## germanium ditelluride, (001) surface slab, approximately 12 Å thick
BEEF-vdW results
electron affinity χ: 4.98 eV